When a W substitutional on Zr (W_Zr) in ZrTi₄Co [P4/mmm] (1 in 4) is calculated with DFT (r2SCAN), the D(E) averaged from about 0.4 eV below to about 0.4 eV above E_F is 1.064 states/eV per atom, the spin polarization ratio near the Fermi energy is 2.87 %, the total spin moment m_s of the cell is 1.823 μB and the maximum local spin moment is 1.211 μB. When the neutral C interstitial (Cᵢ) in La₂AuGa₇ [P-4m2] (30-atom cell, from the pure elements) is calculated with vdW-DF-C09 (remark: doubtful: it includes the strain energy of another functional's geometry), the E_f is 2.5 eV.